Calculated properties

Formula  Space group  Functional  Remark  Result
Y4SiTe2S  P2/m  r2SCAN+rVV10  -  mean ε2 over 800–2500 nm (interband only, no Drude term) 6.8
HoZrSb  I4/mmm  r2SCAN+rVV10  metallic, and in good metals electrons carry most of the heat  Pugh's ratio B/G 1.91; speed of longitudinal sound waves 4.16 km/s; transverse speed of sound 2.31 km/s; mean sound velocity v_m 2.57 km/s; Debye temperature 263 K; glass limit of κ_lat 0.58 W/mK
KCaInCl4  I4mm  r2SCAN+rVV10  -  ⟨q_Bader⟩(K) 0.88 e; ⟨q_Bader⟩(Ca) 1.58 e; ⟨q_Bader⟩(In) 0.80 e; ⟨q_Bader⟩(Cl) -0.82 e
CsAgCuCl4  P2_1/m  r2SCAN+rVV10  -  net magnetization 0.14 μ_B/atom
Ba2Sr7Ca2  C2/m  DFT-r2SCAN  -  nearest-neighbour Sr–Ca distance 3.91 Å; nearest-neighbour Ba–Ca distance 4.10 Å; minimum Sr–Sr interatomic distance 4.14 Å
CuMg2IrO6  P2_1/c  r2SCAN+U  -  enthalpy of formation -1.68 eV per atom
Sc2TiAl  P4/mmm  DFT-r2SCAN  -  net magnetization 0.63 μ_B/atom
CsLiCu2Cl4  I222  r2SCAN+rVV10  -  principal EFG component V_zz at the Cl site 9.52 ×10²¹ V/m²; η of the EFG at Cl 0.24; Cl quadrupolar coupling constant C_Q (absolute value) 18.8 MHz; maximum chlorine nuclear quadrupole resonance (NQR) frequency 9.50 MHz
Na2TcI8  C2/m  r2SCAN+rVV10  -  net magnetization 0.00 μ_B/atom
La6AsP5  C2/m  r2SCAN+rVV10  -  Pugh's ratio B/G 1.61; speed of longitudinal sound waves 5.17 km/s; transverse speed of sound 3.01 km/s; mean sound velocity v_m 3.34 km/s; Debye temperature 328 K; glass limit of κ_lat 0.68 W/mK
ZrNiPdSn  F-43m  DFT-r2SCAN  -  abs. cross section per particle volume (small sphere in water, 400–700 nm) 12 μm²/μm³; abs. cross section per particle volume (small sphere in water, 700–1350 nm) 6.3 μm²/μm³
Zr3Au2  P4/mmm  DFT-r2SCAN  -  atomic volume 20.5 Å^3/atom